{"formula": "Co3FeMg2", "sg": "R-3m", "xc": "DFT-r2SCAN", "Co–Co nearest-neighbor distance [Å]": 2.43, "Fe–Co nearest-neighbor distance [Å]": 2.43, "Mg–Co nearest-neighbor distance [Å]": 2.84}
{"formula": "Al3CuGe2Sc2Y", "sg": "Amm2", "xc": "DFT-r2SCAN", "Cu–Al nearest-neighbor distance [Å]": 2.51, "Al–Ge nearest-neighbor distance [Å]": 2.61, "Sc–Cu nearest-neighbor distance [Å]": 2.70, "Y–Cu nearest-neighbor distance [Å]": 2.84}
{"formula": "As2CoF12", "sg": "P-1", "xc": "r2SCAN+U+rVV10", "As–F nearest-neighbor distance [Å]": 1.68, "Co–F nearest-neighbor distance [Å]": 2.04}
{"formula": "SrCaFe2O5", "sg": "Pna21", "xc": "r2SCAN+U", "Fe–O nearest-neighbor distance [Å]": 1.84, "Ca–O nearest-neighbor distance [Å]": 2.32, "Sr–O nearest-neighbor distance [Å]": 2.49}
{"formula": "Y6AgGa2", "sg": "Immm", "xc": "DFT-r2SCAN", "Ga–Ga nearest-neighbor distance [Å]": 2.51, "Y–Ga nearest-neighbor distance [Å]": 2.88, "Y–Ag nearest-neighbor distance [Å]": 3.17}
{"formula": "Y8NiSe4S3", "sg": "R-3m", "xc": "DFT-r2SCAN", "Y–Ni nearest-neighbor distance [Å]": 2.66, "Y–S nearest-neighbor distance [Å]": 2.77, "Y–Se nearest-neighbor distance [Å]": 2.89}
{"formula": "CuFePdRh", "sg": "F-43m", "xc": "DFT-r2SCAN", "Fe–Pd nearest-neighbor distance [Å]": 2.58, "Fe–Rh nearest-neighbor distance [Å]": 2.58, "Rh–Cu nearest-neighbor distance [Å]": 2.58}
{"formula": "FeTi4", "sg": "I4/mmm", "xc": "DFT-r2SCAN", "Ti–Fe nearest-neighbor distance [Å]": 2.55, "Ti–Ti nearest-neighbor distance [Å]": 2.84}
{"formula": "NiRh6W", "sg": "C2/m", "xc": "DFT-r2SCAN", "Rh–Rh nearest-neighbor distance [Å]": 2.66, "Ni–Rh nearest-neighbor distance [Å]": 2.67, "W–Rh nearest-neighbor distance [Å]": 2.68}
{"formula": "D024 Pt3Zr", "sg": "P63/mmc", "xc": "DFT-r2SCAN", "Pt–Pt nearest-neighbor distance [Å]": 2.78, "Zr–Pt nearest-neighbor distance [Å]": 2.84}
{"formula": "CuLiSe4Tl2", "sg": "I-4", "xc": "r2SCAN+rVV10", "Cu–Se nearest-neighbor distance [Å]": 2.39, "Li–Se nearest-neighbor distance [Å]": 2.51, "Tl–Se nearest-neighbor distance [Å]": 2.69}
{"formula": "HfSc2Zr", "sg": "Pmm2", "xc": "DFT-r2SCAN", "Sc–Zr nearest-neighbor distance [Å]": 3.08, "Sc–Hf nearest-neighbor distance [Å]": 3.12}
{"formula": "CuPdPt6", "sg": "P4/mmm", "xc": "DFT-r2SCAN", "Pt–Cu nearest-neighbor distance [Å]": 2.72, "Pt–Pt nearest-neighbor distance [Å]": 2.72, "Pd–Pt nearest-neighbor distance [Å]": 2.75}
{"formula": "Fe2IrO9Sr3", "sg": "C2/m", "xc": "r2SCAN+U", "Fe–O nearest-neighbor distance [Å]": 1.89, "Ir–O nearest-neighbor distance [Å]": 1.91, "Sr–O nearest-neighbor distance [Å]": 2.56}
{"formula": "BiMg2Na3O6", "sg": "C2/m", "xc": "DFT-r2SCAN", "Bi–O nearest-neighbor distance [Å]": 2.12, "Mg–O nearest-neighbor distance [Å]": 2.14, "Na–O nearest-neighbor distance [Å]": 2.38}
{"formula": "LaPd2Cu3", "sg": "P6/mmm", "xc": "DFT-r2SCAN", "Cu–Cu nearest-neighbor distance [Å]": 2.59, "Pd–Cu nearest-neighbor distance [Å]": 2.61, "La–Pd nearest-neighbor distance [Å]": 2.99}
{"formula": "CuIn6Sb2", "sg": "P-62m", "xc": "r2SCAN+rVV10", "Cu–In nearest-neighbor distance [Å]": 2.83, "In–Sb nearest-neighbor distance [Å]": 3.05}
{"formula": "B6CoO12Ra2", "sg": "R-3", "xc": "r2SCAN+U", "B–O nearest-neighbor distance [Å]": 1.32, "Co–O nearest-neighbor distance [Å]": 2.15, "Ra–O nearest-neighbor distance [Å]": 2.82}
{"formula": "I6Li3Y", "sg": "C2", "xc": "r2SCAN+rVV10", "Li–I nearest-neighbor distance [Å]": 2.92, "Y–I nearest-neighbor distance [Å]": 3.02}
{"formula": "HgSe4Tm2", "sg": "Fd-3m", "xc": "r2SCAN+rVV10", "Hg–Se nearest-neighbor distance [Å]": 2.66, "Tm–Se nearest-neighbor distance [Å]": 2.80}
{"formula": "Eu3Nb2O9Zn", "sg": "P-3m1", "xc": "DFT-r2SCAN", "Nb–O nearest-neighbor distance [Å]": 1.92, "Zn–O nearest-neighbor distance [Å]": 2.04, "Eu–O nearest-neighbor distance [Å]": 2.82}
{"formula": "Au3C3Hf2Ti4", "sg": "C2/c", "xc": "DFT-r2SCAN", "Ti–C nearest-neighbor distance [Å]": 2.11, "Hf–C nearest-neighbor distance [Å]": 2.30, "Ti–Au nearest-neighbor distance [Å]": 2.82}
{"formula": "Au2CdO4", "sg": "I41/a", "xc": "DFT-r2SCAN", "Au–O nearest-neighbor distance [Å]": 2.01, "Cd–O nearest-neighbor distance [Å]": 2.38}
{"formula": "CMn4NZn2", "sg": "P-3m1", "xc": "DFT-r2SCAN", "Mn–C nearest-neighbor distance [Å]": 2.00, "Mn–N nearest-neighbor distance [Å]": 2.02, "Mn–Zn nearest-neighbor distance [Å]": 2.67}
{"formula": "Bi", "sg": "Cmmm", "xc": "r2SCAN+rVV10", "Bi–Bi nearest-neighbor distance [Å]": 3.11}
{"formula": "Ac2Na3NpTe6", "sg": "C2/m", "xc": "r2SCAN+rVV10", "Np–Te nearest-neighbor distance [Å]": 3.19, "Na–Te nearest-neighbor distance [Å]": 3.23, "Ac–Te nearest-neighbor distance [Å]": 3.30}
{"formula": "CHfInV", "sg": "P63mc", "xc": "DFT-r2SCAN", "V–C nearest-neighbor distance [Å]": 2.08, "Hf–C nearest-neighbor distance [Å]": 2.24, "V–In nearest-neighbor distance [Å]": 2.93}
{"formula": "CsOPaSe2", "sg": "P21/m", "xc": "r2SCAN+rVV10", "Pa–O nearest-neighbor distance [Å]": 1.85, "Pa–Se nearest-neighbor distance [Å]": 2.82, "Cs–O nearest-neighbor distance [Å]": 2.96}
{"formula": "Br8Co2LiRb3", "sg": "P-3m1", "xc": "r2SCAN+U+rVV10", "Co–Br nearest-neighbor distance [Å]": 2.36, "Li–Br nearest-neighbor distance [Å]": 2.70, "Rb–Br nearest-neighbor distance [Å]": 3.25}
{"formula": "Cl8CuNa2Pu", "sg": "P-1", "xc": "r2SCAN+rVV10", "Cu–Cl nearest-neighbor distance [Å]": 2.23, "Pu–Cl nearest-neighbor distance [Å]": 2.58, "Na–Cl nearest-neighbor distance [Å]": 2.69}
{"formula": "CoRh2Pt6", "sg": "C2/m", "xc": "DFT-r2SCAN", "Rh–Pt nearest-neighbor distance [Å]": 2.66, "Co–Pt nearest-neighbor distance [Å]": 2.67}
{"formula": "Au2HfZn", "sg": "Fm-3m", "xc": "DFT-r2SCAN", "Au–Zn nearest-neighbor distance [Å]": 2.83, "Hf–Au nearest-neighbor distance [Å]": 2.83}